Simulation summary

InAl2Fe2Mn (I4/mmm) was studied in LDA (remark: doubtful: it includes the strain energy of another functional's geometry), where its formation energy equals -0.09 eV per atom.
Within r²SCAN, GaIn4As5 (R3m) is found to have a formation energy of -0.39 eV per atom.
MoTi3Ge2 (P4/mmm) was studied in LDA, where its density of states within about 0.2 eV of the Fermi level equals 0.786 states/eV per atom.
Within PET-OMAD-S (machine-learned potential), TiRu2RhAl2 (Cmmm) is found to have a shear modulus (Hill average) of 105.4 GPa, a Young's modulus (Hill average) of 269.4 GPa, a Poisson's ratio (Hill average) of 0.277, a longitudinal speed of sound in a polycrystal of 6.395 km/s, a transverse speed of sound in a polycrystal of 3.550 km/s and an elastic Debye temperature of 494.9 K.
Within r²SCAN, barium monoferrite (BaFe2S4) (I4/m) is found to have a lowest optical phonon at the zone centre (negative if imaginary) of -26.65 cm⁻¹.
Within HSE, Au2AgLi3At6 (P31m) is found to have an energy of mixing from LiAgAt2 and LiAuAt2 in the P3m1 structure of 1.370 meV/atom.
Within r²SCAN, In2Pb (C2/m) is found to have a lowest optical phonon at the zone centre (negative if imaginary) of 29.04 cm⁻¹.
CuPtW (I4mm) was studied in MACE-MPA-0 (machine-learned potential), where its shear modulus (Hill average) equals 89.76 GPa, its Young's modulus (Hill average) equals 237.7 GPa, its elastic constant C11 equals 380.3 GPa, its elastic constant C12 equals 188.3 GPa, its elastic constant C13 equals 187.3 GPa and its elastic constant C33 equals 227.7 GPa.
BeSiAs2 (I-42d) (on the lattice of BeSiP2) was studied in HSE, where its calculated smallest direct gap equals 1.342 eV.
Within PBEsol+DMFT, layered LiMoO2 (R-3m) is found to have a largest lasting moment of a d shell in the paramagnet of 0.136 μB, a largest instantaneous moment of a d shell of 1.622 μB and a mass enhancement of the quasiparticles of 1.162.
Within PBEsol+DMFT, hexagonal NbB2 (+0.8% equibiaxial strain in (10-10)) is found to have a largest lasting moment of a d shell in the paramagnet of 0.072 μB, a largest instantaneous moment of a d shell of 1.678 μB and a mass enhancement of the quasiparticles of 1.065.
Within GGA-PBEsol, CuCo3W2 (R-3m) (fixed Nb2Co3Cu cell) is found to have a density of states within about 0.2 eV of the Fermi level of 1.394 states/eV per atom, a spin polarisation near the Fermi level of -20.68 % and a largest spin moment on one atom of 0.516 μB.
Within HSE, ZnCuBa2 (R3m) (pressurized to 3 GPa) is found to have a calculated band gap of 0.00 eV.
Experimentally, unstrained ZnAg2GeS4 (tetragonal, I-42m) has a band gap of 2.5 eV. kesterite-type ZnAg2GeS4 (fixed Ag2ZnSiS4 cell) was studied in GGA-PBEsol, where its calculated smallest direct gap equals 0.935 eV.
Within GGA-PBEsol, SnIn2Pd2 (P-3m1) is found to have a lowest optical phonon at the zone centre (negative if imaginary) of 81.76 cm⁻¹, a resistivity from phonons at 300 K (in the basal plane) of 9.871 μΩ cm, a resistivity from phonons at 300 K (along c) of 21.25 μΩ cm, an electron-phonon coupling constant λ of 0.266 and an electrons' mean free path at 300 K of 15.01 nm.
Within r2SCAN+rVV10, Mg2ScTaO6 (R3) is found to have a hole mass (harmonic mean over directions) of 2.145 m_e.